First-principles data

* Si-doped tetragonal ZrO2 (P42/nmc) with 6.25% of the cation sites substituted, ε_xx = ε_yy = -2% referred to the polar phase's (111) plane, this phase's own lowest-energy orientation, one SQS realization, Zr30Si2O64: r²SCAN+rVV10 average Born effective charge of Si 3.91 e, average Born effective charge of Zr 5.38 e, average Born effective charge of O -2.64 e
* tetragonal (P42/nmc) Hf0.5Zr0.5O2 doped with Si on 3.12% of the cation sites, plus uncompensated vacancies on 3.12% of the O sites, relaxed lattice parameters and positions (zero stress), one Zr16Hf15SiO62 SQS, no configurational averaging: r²SCAN+rVV10 average Born effective charge of Si 3.73 e, average Born effective charge of Hf 5.39 e, average Born effective charge of Zr 5.14 e, average Born effective charge of O -2.69 e
* tetragonal (P42/nmc) HfO2 with Si on 6.25% of the cation sites, stress-free, one quasi-random Hf30Si2O64 cell: r²SCAN+rVV10 (remark: the tetragonal cell is distorted, and is tetragonal only on average; the cell is held, and may deform if free) average Born effective charge of Si 3.87 e, average Born effective charge of Hf 5.21 e, average Born effective charge of O -2.57 e
* monoclinic P21/c ZrO2 co-doped with Si (6.25%) and Ce (6.25%) on the cation sublattice, relaxed lattice parameters and positions (zero stress), one Zr28Si2Ce2O64 SQS, no configurational averaging: r²SCAN+rVV10 (remark: the monoclinic phase is strongly distorted) average Born effective charge of Si 3.91 e, average Born effective charge of Zr 5.28 e, average Born effective charge of Ce 5.51 e, average Born effective charge of O -2.60 e